crystal & functional & remark & result \\
\hline
Hf0.88Si0.12O2 glass & r2SCAN+rVV10 & a learned potential made the glass & mass density 8.715 g cm⁻³; Young's modulus 143 GPa; average cation CN 6.13; average bond length d_avg 2.068 Å; formation energy relative to the pure elements -3.63 eV/atom \\
amorphous Ge34Se66 & DFT-HSE06 & a learned potential made the glass & computed energy gap excluding band tails 2.33 eV \\
amorphous Zn68In32 oxide & r2SCAN+rVV10 & a learned potential made the glass & mass density 6.110 g cm⁻³; Young's modulus 96.4 GPa; average cation CN 4.59; average bond length d_avg 2.052 Å; formation energy relative to the pure elements -1.61 eV/atom \\
Ge12Se44Te44 glass & r2SCAN with HSE06's shift & a learned potential made the glass & real part of the refractive index at 1550 nm 3.690 \\
As19Ge31Se22Te28 glass & r2SCAN with HSE06's shift & a learned potential made the glass; this method failed a lab check: Tauc gap, between like materials & computed Tauc gap 0.726 eV \\
As40Se43Te17 glass & DFT-r2SCAN & a learned potential made the glass & low-frequency dielectric constant 13.7 \\
Zn0.69In0.24W0.07O1.26 glass & DFT-r2SCAN & a learned potential made the glass & low-frequency dielectric constant 14.9 \\
amorphous In45Sn38Si17 oxide & DFT-r2SCAN & a learned potential made the glass & low-frequency dielectric constant 14.3 \\
Ta0.55Nb0.37Ba0.08O2.38 glass & DFT-r2SCAN & a learned potential made the glass & low-frequency dielectric constant 20.9 \\
amorphous In45Sn32Al23 oxide & r2SCAN+rVV10 & a learned potential made the glass & mass density 6.118 g cm⁻³; Young's modulus 116 GPa; average cation CN 5.48; average bond length d_avg 2.060 Å; formation energy relative to the pure elements -2.08 eV/atom \\
Zn0.36In0.35Si0.29O1.465 glass & r2SCAN with HSE06's shift & a learned potential made the glass & real part of the refractive index at 633 nm 1.870 \\
As27Ge21Si6Te46 glass & r2SCAN+D3 & a learned potential made the glass & energy of formation (E_form) 0.0624 eV/atom \\